r2SCAN meta-GGA gives Cu solute at the Σ5(310)[001] STGB in fcc Ir (substitutional at the most compressed Ir site, one solute per 0.94 nm²) (remark: this method missed its lab check) a segregation energy relative to a substitutional site in bulk Ir (negative = favorable segregation) of 0.14 eV.